With PBEsol on HSE06 geometries, we obtain for Ca on Al's site next to Cl on O's site in α-Al2O3 (space group R-3c) (charge +2, spin 1, about C1 symmetry, nucleus: Cl with 3 Al at 2.14 to 2.25 Å and 1 Ca at 2.50 Å, part of the defect, 6.03 Å from the atom with the most spin) a ³⁵Cl NQCC of -12.7 MHz and a Voronoi spin population of the atom of 0.021 electrons.

Calculations on Cl incorporated on the O sublattice in bixbyite yttrium(III) oxide (charge 0, spin 1/2, about C1 symmetry, nucleus: Cl with 4 Y at 2.53 to 2.75 Å and 1 O at 2.89 Å, part of the defect, 2.64 Å from the atom with the most spin) with DD-PBE0 on HSE06 geometries yield a ³⁵Cl NQCC of -5.44 MHz and a Voronoi spin population of the atom of 0.008 electrons.